{"formula": "Be-doped antipolar orthorhombic Pbca Hf0.5Zr0.5O2 with 3.12% Be on the cation sites and 1.56% charge-compensating O vacancies on the O sites", "case": "clamped to the polar phase's (111) plane at 0% biaxial strain, in its own lowest orientation, one quasi-random Zr16Hf15BeO63 cell", "xc": "r2SCAN+rVV10", "effective coordination number of Be": 3.0, "average length of bonds to Be [Å]": 1.575, "effective coordination number of Hf": 6.7, "average length of bonds to Hf [Å]": 2.131, "effective coordination number of Zr": 6.7, "average length of bonds to Zr [Å]": 2.150}